GaSrGe [#187] / r2SCAN / width of the photon-energy range with indefinite permittivity 0.10 eV / chroma √(a*² + b*²) 12 / lightness L* 67 / a* value -8 / color coordinate b* -8 / lowest principal plasma energy 3.14 eV
CdB7N7 [#174] / r2SCAN+D4 / average volume per atom 16.8 Å³/atom
CsAuO2H2 [#5] / at 0 K, r2SCAN / largest clamped electro-optic coefficient 1.74 pm/V / largest n³r at constant strain 7.9 pm/V / maximum clamped electro-optic figure of merit n³r/ε (ε along the field) 1.33 pm/V
antimony(III) oxyfluoride [#76] / r2SCAN+rVV10 / E_form -1.89 eV per atom